Computed values

| Compound | Space group | Functional | Surface energy γ [J/m²] |
|---|---|---|---|
| (231)-oriented MnAl$_4$ surface | I4/m | r2SCAN | 1.14 |